DFT results

Cu (111), bare, reaction Co(CO)3(NO) → Co(CO)2(NO)* + CO* at a full inhibitor layer of aniline (bound by aniline → C6H6N* + ½ H2; 5.4 per nm²), less one molecule per cell,, A = 1.48 nm² per cell by r2SCAN+rVV10 -> Bader charge of the reacting Cu atom at the transition state 0.10 e, Bader charge of the reacting Co atom at the transition state 0.63 e, Bader charge of the reacting C atom at the transition state 0.72 e
clean a-HfO2 surface, reaction Ru(tmm)(CO)3 → RuC7H6O3* (in which its C bonds to the surface's O; Ru(tmm)(CO)3 = tricarbonyl(trimethylenemethane)ruthenium), in-plane cell area 1.19 nm², pressure of the gas 10 Pa by transition-state theory on rev-vdW-DF2//r2SCAN+rVV10 (remark: this method missed its lab check on sticking probabilities; one patch of a glass that a learned potential made) -> log10 of the reverse rate constant in s⁻¹ (250 °C) 8.9
Ru (0001), bare, reaction Ru(tmm)(CO)3 → C7H5O3Ru* + H* (by C-H scission; Ru(tmm)(CO)3 = tricarbonyl(trimethylenemethane)ruthenium) at a full inhibitor layer of CF3C2H4SH (bound by CF3C2H4SH → C3H4SF3* + ½ H2; 5.7 per nm²), in-plane cell area 1.57 nm², pressure of the gas 10 Pa by transition-state theory on rev-vdW-DF2//r2SCAN+rVV10 (remark: not checked against measurements; a surface atom is drawn up, over an unknown barrier; from a constrained structure, not a true saddle; the final products' energy is unknown; with estimated vibrations) -> log10 of the net rate per site in s⁻¹, ignoring competing reactions (150 °C) -89.5, log10 of the net rate per site in s⁻¹, ignoring competing reactions (250 °C) -72.7, log10 of the net rate per site in s⁻¹, ignoring competing reactions (350 °C) -61.2
TiN(111) capped by 1 ML O in the next-layer N positions, with one in three O bearing H, H2 adsorbed on a full inhibitor layer of trimethoxy(propyl)silane (bound by Si(nPr)(OMe)3 + H* → SiC5H13O2* + CH4O; 1.8 per nm²), in-plane cell area 1.62 nm², pressure of the gas 10 Pa by transition-state theory on rev-vdW-DF2//r2SCAN+rVV10 (remark: r2SCAN+rVV10 missed its lab check on layers' densities and losses) -> log10 of the equilibrium fractional coverage by the intact molecule, ignoring reactions (250 °C) -7.6